First-principles data

compound & symmetry & method & ΔH$_{f}$ [eV per atom] \\
\hline
Ti2Fe5GaB2 & P4/mbm & r2SCAN & -0.30 \\
Tl$_{2}$PbGeS$_{4}$ & P2$_{1}$/c, No. 14 & r2SCAN+rVV10 & -0.56 \\
Y$_{3}$Ni$_{2}$Ir$_{7}$ & R$\bar{3}$m, No. 166 & r2SCAN & -0.67 \\
Mg$_{4}$InBi & P4/mmm, No. 123 & r2SCAN & -0.19 \\